At the DFT-r2SCAN level, interstitial P at the Σ7 (321)[-111] symmetric tilt grain boundary in bcc W (one P atom per 0.38 nm² of GB area, tension normal to the GB at 0 K, lateral lattice parameters fixed, 60-site bicrystal, minimum width 5.5 Å, GB spacing 13 Å, strain relative to the length of the clean bicrystal) shows a distance between the W-W neighbours that the load stretches most (at the highest stress) of 3.93 Å, a radius of the largest void, to the nearest nucleus (at the highest stress) of 2.6 Å and a largest lateral slip between neighbouring atoms (at the highest stress) of 0.5 Å.